Calculated properties

Within TM, Rh4 Ru1 (C2/m, No. 12) is found to have an average volume per atom of 14 A^3/atom.

Within PET-OMat-S (machine-learned potential), Au6CuIn2 (P42/mnm) is found to have an average volume per atom of 18 A^3/atom.

Within MACE-MPA-0 (machine-learned potential), Cu3 Ni3 Sb2 (Fmmm, No. 69) is found to have an average volume per atom of 14 A^3/atom.

Al5 Ga1 In2 S4 Te4 (Cm, No. 8) was studied in HSE06+D3, where its average volume per atom equals 27 A^3/atom.